We ran LAK on lead cadmium telluride (PbCd$_{2}$Te$_{3}$) (space group P3m1) and found that its orientationally averaged effective hole mass (harmonic average) is 0.638 mₑ. We ran optB88-vdW on ordered Mg$_{0.25}$Cd$_{0.75}$S$_{0.25}$Se$_{0.75}$ (space group R3m) (under +3.6% shear between [1-100] and [11-20]) and found that its orientationally averaged effective hole mass (harmonic average) is 0.284 mₑ.